Computed values

Formula & Symmetry & System & Functional & Remark & Result \\
\hline
HgZn3Te4 & P-43m & - & Stillinger-Weber (force field) & - & lowest optical phonon at the zone centre (negative if imaginary) 65.76 cm⁻¹ \\
BaBe2Sb2 & I4/mmm & - & DFT-PBEsol & - & lowest optical phonon at the zone centre (negative if imaginary) 31.79 cm⁻¹ \\
Ni2As2O7 & C2/m & at 15 GPa & DFT (r2SCAN) & - & lowest optical phonon at the zone centre (negative if imaginary) -140.5 cm⁻¹ \\
ScZrRu2 & P4/mmm & - & hybrid DFT (HSE06) & - & lowest optical phonon at the zone centre (negative if imaginary) 137.8 cm⁻¹ \\
WO2 & Fm-3m & -0.5% biaxial strain in the (001) plane & DFT (r2SCAN) & - & lowest optical phonon at the zone centre (negative if imaginary) -230.6 cm⁻¹ \\
W3VC4 & Amm2 & - & DFT-PBEsol & - & lowest optical phonon at the zone centre (negative if imaginary) 171.2 cm⁻¹; electron-phonon coupling constant λ 0.411; electrons' mean free path at 300 K 6.497 nm \\
SrRu2S4O2 & C2 & +2% biaxial strain in the (001) plane & MACE-MPA-0 (machine-learned potential) & doubtful: it relaxed to a cell whose proportions differ from the given one's by over 8% & lowest optical phonon at the zone centre (negative if imaginary) -41.29 cm⁻¹ \\
Ga4Al2P3As3 & P-4m2 & +3% uniaxial strain along [100] & DFT-PBEsol & - & lowest optical phonon at the zone centre (negative if imaginary) 57.43 cm⁻¹ \\
Li5GaO4 & P2/m & - & SevenNet-l3i5 (machine-learned potential) & - & lowest optical phonon at the zone centre (negative if imaginary) 113.7 cm⁻¹ \\
Ca2HgO3 & R-3m & - & PET-OMat-S+D3(BJ) (machine-learned potential) & - & lowest optical phonon at the zone centre (negative if imaginary) 104.3 cm⁻¹ \\
Cd4Zn2Se5Te & P3m1 & at 1.5 GPa & DFT-PBEsol & - & lowest optical phonon at the zone centre (negative if imaginary) 20.21 cm⁻¹ \\
AgNiZn2 & P4/mmm & on the lattice of RhNiZn2 & PET-OMat-S (machine-learned potential) & - & lowest optical phonon at the zone centre (negative if imaginary) 52.36 cm⁻¹ \\